Within BLYP, the (111) surface of Pd2Ni6N (Fm-3m) (16.9 Å film) is found to have a density of states within about 0.2 eV of the Fermi level of 1.368 states/eV per atom.
Within r²SCAN, P substituting for As in Ba2Pt6GeAs (R-3m) (1 in 4) is found to have a substitution energy of -0.84 eV.
A H-on-O substitution (H_O) (6-fold site) in tetragonal SrHfO3 (substitution level 1/18) was studied in r²SCAN+rVV10 (remark: doubtful: the moment doesn't fit the electron count, so bands are partly filled on this k-mesh), where its net spin moment of the cell equals 0.707 μB and its largest spin moment on one atom equals 0.056 μB.
MgHg2S3(0 1 0) (Imm2) (slab thickness = 12.3 Å) was studied in HSE, where its calculated band gap equals 2.02 eV.
A (110) film of Y3ScIn4 (about 10 Å thick, with Zn for the outermost In) was studied in r²SCAN, where its work function equals 3.49 eV.
NaLiBe2P2(11-20) (P-3m1) (slab thickness = 9.1 Å) was studied in HSE, where its calculated band gap equals 2.09 eV.
A neutral Te vacancy in In2STe2 (Fdd2) (30-atom cell) was studied in HSE, where its calculated widest gap near the Fermi level equals 1.460 eV and its calculated gap between filled and empty levels equals 1.460 eV.
Within r²SCAN, the (100) surface of SrAs (Immm) (13.7 Å film) is found to have an ionization potential of 2.88 eV.